DFT results

FeMn₇ (Fm3̄m), neutral vacancy on the manganese sublattice (V_Mn) (next to 2 Fe and 10 Mn), supercell size: 32 atoms, chemical potential limit: Fe-rich; r²SCAN (remark: doubtful); E_f: 1.79 eV
GaIn₂BAs₄ (Pmm2), neutral gallium-on-boron antisite (Ga_B), 32-atom supercell, referenced to the pure elements; r²SCAN; E_f: -2.00 eV
Ga₆N₅As (Cm), neutral vacancy on the nitrogen sublattice (V_N) (site 3 of 5), 24-atom supercell, referenced to the pure elements; HSE06 (remark: doubtful: it includes the strain energy of another functional's geometry); E_f: 3.20 eV
ScYSe₂ (P4/mmm), neutral selenium-on-scandium antisite (Se_Sc), 32-atom supercell, referenced to the pure elements; r²SCAN (remark: doubtful); E_f: 0.60 eV
T2-Ta5B2Si (I4/mcm), neutral Ta vacancy (9-fold site), 32-atom cell, from the pure elements; SCAN+rVV10 (remark: doubtful: it includes the strain energy of another functional's geometry); E_f: 4.81 eV
Zr2NiAl8 (P4/mmm), neutral Al-on-Zr antisite, 33-atom cell, from the pure elements; r²SCAN; E_f: 2.40 eV
NpAsSe (P4/nmm), neutral vacancy on the neptunium sublattice (V_Np), 24-atom supercell, referenced to the pure elements; PET-OMat-S (machine-learned potential); E_f: 2.97 eV
Si8CGe7 (Pmm2), neutral Ge vacancy (site 3 of 5), 32-atom cell, from the pure elements; r²SCAN; E_f: 2.99 eV
Al₄Ni₂IrRu (R3̄m), neutral vacancy on the iridium sublattice (V_Ir), 32-atom supercell, referenced to the pure elements; HSE06 (remark: doubtful: it includes the strain energy of another functional's geometry); E_f: 1.39 eV
HfZrSe3Te (C2/m), neutral Hf-on-Zr antisite (next to 6 Se), 36-atom cell, from the pure elements; HSE06+D3(BJ) (remark: doubtful: it includes the strain energy of another functional's geometry); E_f: 0.07 eV
Zn₅CdS₄Se₂ (Pm), neutral vacancy on the zinc sublattice (V_Zn) (site 3 of 5), 24-atom supercell, referenced to the pure elements; PBEsol; E_f: 3.72 eV
In₂Mg (I4/mmm), neutral vacancy on the magnesium sublattice (V_Mg), supercell size: 27 atoms, chemical potential limit: Mg-rich; LDA (remark: doubtful: it includes the strain energy of another functional's geometry); E_f: 0.56 eV